A neutral Cd vacancy in a sheet of VCdI4 (36-atom cell) was studied in WC, where its work function equals 5.11 eV.

Within r²SCAN, a neutral fluorine interstitial (Fᵢ) in rhombohedral ordered Sc₀.₂In₀.₄Ga₀.₄N (R3m) (30-site supercell) is found to have a largest shift of a host atom of 0.130 Å.

Within r²SCAN, a (100)-oriented surface of orthorhombic NbW₂ (Cmmm) (film 9.5 angstroms in thickness) is found to have a mean distance to the nearest neighbour of 2.632 Å, a distance between the film's outermost nuclei of 8.025 Å and a shortest distance between two atoms of 2.445 Å.

Within LDA, a (010)-oriented surface of orthorhombic Sn₂Se₃ (Pnma) (film 8.0 angstroms in thickness) (remark: doubtful: the cells may differ in a second way, such as a distortion that only some of them made, so their differences needn't come from the stated change) is found to have a calculated smallest direct gap of 1.593 eV.

Within MACE-MPA-0 (machine-learned potential), HfTi7Al2N6 (P3m1) is found to have a formation energy of -1.48 eV/atom.

The (001) surface of SrPtIn (P213) (10.5 Å film) was studied in vdW-DF3-opt1 (remark: doubtful: it includes the strain energy of another functional's geometry), where its surface energy equals 0.85 J/m2.

Within r²SCAN, a (0001)-oriented surface of rhombohedral NbAu₄ (R3̄m) (film 11.9 angstroms in thickness) is found to have a mean distance to the nearest neighbour of 2.892 Å, a distance between the film's outermost nuclei of 9.565 Å and a shortest distance between two atoms of 2.876 Å.

Within GGA-PBEsol, Bi substituting for Sn (site 2 of 2) in MgSn4Te5 (C2/m) (1 in 12) (remark: doubtful) is found to have a substitution energy of 0.67 eV.

A neutral nitrogen-site vacancy (V(N)) in hexagonal W₂N (P6₃/mmc) (W-rich environment, 24 atoms per supercell) was studied in PET-OMat-S (machine-learned potential), where its formation energy equals 2.02 eV.

A (112̄0)-oriented surface of hexagonal KAuCl₂ (P6₃/mmc) (film 9.9 angstroms in thickness) was studied in WC, where its ionization energy equals 5.79 eV.

Within r²SCAN, a substitutional tantalum impurity at the niobium site (Ta(Nb)) in hexagonal HfNbCS (P6̄m2) (on 1 of 8 sublattice sites) is found to have a substitution energy of 0.22 eV.

Within HSE, a neutral oxygen-site vacancy (v(O)) (next to 2 Ta and 1 V) in tetragonal VTaO₄ (I4₁md) (36-site supercell) is found to have a calculated widest gap near the Fermi level of 0.578 eV, a calculated gap between filled and empty levels of 0.537 eV, a net spin moment of the cell of 14 μB and a largest spin moment on one atom of 2.057 μB.

A (112̄0)-oriented surface of hexagonal Co₃PdNi₂ (P6̄m2) (film 6.3 angstroms in thickness) was studied in EAM (force field), where its surface energy equals 1.97 J/m2.

Within r²SCAN, CsHgBrI2 (P21/m) is found to have a volume of 47.1 Å³/atom.

Within r²SCAN, tetragonal CuAl₂Ru₂ (P4/m) is found to have a lattice constant a of 6.563 Å, a lattice constant c of 3.055 Å, a density of 8.067 g/cm³, a mean distance to the nearest neighbour of 2.535 Å and a mean distance from Cu to its 14 nearest neighbours of 2.761 Å.

Within r²SCAN, neutral antisite indium on the sulfur sublattice (In(S)) (site 2 of 2) in monoclinic Sc₆InS₄ (P2₁/m) (44-site supercell) is found to have a density of states within about 0.4 eV of the Fermi level of 0.528 states/eV per atom.

Within MGGAC, monoclinic TiTe₃ (P2₁/m) is found to have a density of states within about 0.4 eV of the Fermi level of 0.285 states/eV per atom.

A substitutional cobalt impurity at the silicon site (Co(Si)) in trigonal VSi₂ (P3₂12) (on 1 of 18 sublattice sites) was studied in r²SCAN, where its density of states within about 0.4 eV of the Fermi level equals 0.522 states/eV per atom.

Within r2SCAN+rVV10, a neutral Sc vacancy (3-fold site) in Sc4N2Se3 (C2/m) (27-atom cell) is found to have a net spin moment of the cell of 3 μB and a largest spin moment on one atom of 0.628 μB.

tetragonal Cu₂PdCo₄Pt (P4/mmm) was studied in r²SCAN, where its volume equals 12.3 Å³/atom.

A substitutional thallium impurity at the lead site (Tl(Pb)) in a sheet of PbZnSeTe (on 1 of 9 sublattice sites) was studied in r²SCAN, where its lattice constant a equals 4.265 Å, its height between the outermost atoms equals 5.055 Å, its mean distance from the doped site to its 4 nearest neighbours equals 2.826 Å and its change in area per atom equals -0.040 %.

Within GGA-PBEsol, orthorhombic Hf₂Co₂Zn (Immm) (remark: without LO-TO splitting) is found to have a highest zone-center phonon frequency of 269 cm-1.

Within HSE, a substitutional lithium impurity at the palladium site (Li(Pd)) (5-fold site) in orthorhombic Ca₂Pd₃AgSb₄ (C222) (on 1 of 9 sublattice sites) is found to have a substitution energy of 0.61 eV.

Bi substituting for Nb in NbPd2 (Immm) (1 in 9) was studied in r²SCAN, where its lattice constant a equals 2.854 Å, its lattice constant b equals 3.945 Å, its lattice constant c equals 8.453 Å, its mean distance from the doped site to its 12 nearest neighbours equals 2.880 Å and its change in volume per atom equals 1.825 %.

Within MACE-MPA-0 (machine-learned potential), a substitutional nickel impurity at the cobalt site (Ni(Co)) (site 3 of 3) in tetragonal Mn₂Fe₉Co₅ (P4/mmm) (on 1 of 10 sublattice sites) is found to have a substitution energy of 0.33 eV.

A (112̄0)-oriented surface of trigonal ordered Zr₀.₅Ti₀.₅As (P3̄m1) (film 7.4 angstroms in thickness) was studied in LDA, where its density of states within about 0.2 eV of the Fermi level equals 0.747 states/eV per atom.

Within GGA-PBEsol, a (001)-oriented surface of orthorhombic BaNiSi (Cmce) (film 15.0 angstroms in thickness) is found to have a surface energy of 1.26 J/m2.

A neutral Mg-on-Y antisite in MgLa2Y (C2/m) (32-atom cell, from the pure elements) was studied in r2SCAN+SOC (remark: doubtful: it includes the strain energy of another functional's geometry), where its formation energy equals 0.14 eV.

Within r²SCAN, neutral antisite titanium on the copper sublattice (Ti(Cu)) in cubic TiRhCuSn (F4̄3m) (32-site supercell) is found to have a mean outward shift of the defect site's first shell of neighbours of 0.040 Å and a largest shift of a host atom of 0.064 Å.

A neutral fluorine-site vacancy (V(F)) in a sheet of ZrP₂O₆F₂ (33-site supercell) was studied in r²SCAN, where its net spin moment of the cell equals 1 μB and its largest spin moment on one atom equals 0.148 μB.

Ba2Cd2SeS3O16 (P1) was studied in MACE-MPA-0 (machine-learned potential), where its bulk modulus equals 43 GPa.

Within GGA-PBEsol, In3Al2GaP6 (Cm) is found to have a shear modulus (Hill average) of 38.79 GPa, a Young's modulus (Hill average) of 99.41 GPa, a highest zone-centre vibration of the computed cell of 422.8 cm⁻¹, an energy of mixing from InGaP2 and InAlP2 in the Cm structure of 0.600 meV/atom, a Poisson's ratio (Hill average) of 0.281 and a Vickers hardness (empirical estimate) of 5.857 GPa.